Calculated properties

a-GaZnO (Ga:Zn = 5:1), Ga atom (with a share of the trapped electrons; neighbours O at 1.89, 1.98 and 2.00 Å; nearest metal Zn at 2.54 Å; 2.34 Å from the defect) at interstitial H (charge -1; as a hydroxyl; nearest metals Zn at 2.3 Å, Ga at 2.3 Å, Ga at 2.4 Å, Ga at 2.7 Å and Ga at 3.0 Å) by r2SCAN ΔSCF (remark: not checked against measurements; a learned potential made the glass; metals trap two of the electrons; includes a lasting rearrangement of the glass; without the cell's charged background, about 0.2 eV higher per unit of positive charge) → Ga 2p chemical shift in binding energy, referenced to the average of all Ga sites in the defect-free film -0.61 eV